Simulation summary

| Compound | Symmetry | Functional | Remark | E_f [eV atom⁻¹] |
|---|---|---|---|---|
| YScN2 | Cmmm | PET-OMAD-S (machine-learned potential) | - | -1.9 |
| zinc metagermanate ilmenite | - | r2SCAN | - | -1.8 |
| MgSc2In | Fm-3m | BLYP | - | -0.3 |
| MgPt3Se8 | R-3m | PBEsol | doubtful: it includes the strain energy of another functional's geometry | -0.4 |
| NbRh2Pd | P4/mmm | PET-OMAD-S (machine-learned potential) | - | -0.5 |
| KIn2F7 | Cmmm | PBEsol | - | -2.6 |
| Pt5InP | P4/mmm | vdW-DF3-opt1 | - | -0.4 |
| AgSbF4 | P4/mmm | r2SCAN | - | -1.9 |
| FeAu3 | Pmmn | PET-OMat-S (machine-learned potential) | - | 0.1 |
| ScZrSnC | P6_3mc | SOGGA | - | -0.8 |
| HfZr2TiO8 | Cmm2 | vdW-DF-cx | doubtful: it includes the strain energy of another functional's geometry | -3.5 |
| ordered Ta0.5Nb0.5Te | P-62m | PBEsol | - | 0.0 |